Simulation summary

Calculations on the band of the antisymmetric Si-H stretch of SiH2 bonded to C and Si (one mode per cell) at the reacting site before the step SiH2CH3* → SiH* + CH4(g) (at two bonded surface atoms (Si-SiH2CH3 and Si-H)) on (110)-oriented silicon with hydrogen surface termination outside the reaction site (1.3 nm² cell) with DFT (PBEsol) yield a mean length of the bonds involved in the stretch of 1.501 Å.